{"compound": "ordered MgSe₀.₇₅Te₀.₂₅", "space_group": "No. 8", "method": "r2SCAN", "mean distance from the Mg site to its 4 nearest neighbours [Å]": 2.634}
{"compound": "Cu₂MgSiS₄", "space_group": "No. 7", "method": "HSE06", "mean distance from the Mg site to its 4 nearest neighbours [Å]": 2.442}
{"compound": "ordered Mg₀.₄Zn₀.₆O", "space_group": "No. 8", "method": "HSE06", "mean distance from the Mg site to its 4 nearest neighbours [Å]": 1.967}
{"compound": "AgMgInSe3", "space_group": "Cm", "method": "r2SCAN", "mean distance from the Mg site to its 4 nearest neighbours [Å]": 2.574}
{"compound": "Pb2SnMgSe4", "space_group": "Pm", "method": "r2SCAN", "mean distance from the Mg site to its 4 nearest neighbours [Å]": 2.587}
{"compound": "Cu4Mg2SiGeS8", "space_group": "Pm", "method": "HSE06", "mean distance from the Mg site to its 4 nearest neighbours [Å]": 2.464}
{"compound": "Mg₂Si₂Bi₃Sb", "space_group": "No. 5", "method": "PBEsol", "mean distance from the Mg site to its 4 nearest neighbours [Å]": 2.867}
{"compound": "Mg₂VO₄", "space_group": "No. 12", "method": "PBEsol", "mean distance from the Mg site to its 4 nearest neighbours [Å]": 1.990}
{"compound": "ordered Mg₀.₇₅Hg₀.₂₅Te", "space_group": "No. 6", "method": "r2SCAN", "mean distance from the Mg site to its 4 nearest neighbours [Å]": 2.800}
{"compound": "Mg₆Se₄TeS", "space_group": "No. 8", "method": "r2SCAN", "mean distance from the Mg site to its 4 nearest neighbours [Å]": 2.594}
{"compound": "Li2MgSnSe2Te2", "space_group": "C2", "method": "r2SCAN", "mean distance from the Mg site to its 4 nearest neighbours [Å]": 2.709}
{"compound": "ordered Cd₀.₂₅Mg₀.₇₅S₀.₅Te₀.₅", "space_group": "No. 6", "method": "HSE06", "mean distance from the Mg site to its 4 nearest neighbours [Å]": 2.641}